DFT results

DFT-PBEsol gives InCu (space group C2/m, #12) a mean distance from the Cu site to its 9 nearest neighbours of 2.700 Å.